Computed values

PBE0-D3(BJ)/SMD//B3LYP-D4 gives the aqueous cleavage of the Si-N bond of SiF3-N(CH3)SiH3 (a cluster model of SiCN) by water (helped by H3PO4) (3 further explicit waters, etchant at 1 mol/L, associative path) (remark: this method missed its lab check; no saddle was found, so a constrained structure stands in for it) a Gibbs free energy of the fifth transition state (Si–N bond cleavage) relative to the separated reactants at 25 °C of 1.8 kJ mol⁻¹.

harmonic transition-state theory on RPBE//rev-vdW-DF2 gives the formation of SiH<sub>3</sub>* and Cl* from SiH<sub>3</sub>Cl* on the Ni/Si-terminated NiSi(111) slab with CH<sub>2</sub>CHCH<sub>2</sub> preadsorbed at a surface density of 1.7 nm⁻² (in-plane cell area 1.16 nm²) (remark: the reactant is unbound in this method, so this means little) a log10 of the forward rate constant in s⁻¹ at 200 °C of 9.2, a log10 of the forward rate constant in s⁻¹ at 300 °C of 9.7 and a log10 of the forward rate constant in s⁻¹ at 400 °C of 10.0.